Calculated properties

MACE-MPA-0+D3(BJ) (machine-learned potential) gives a two-dimensional structure of In5GaSe6 a formation energy of -0.46 eV per atom.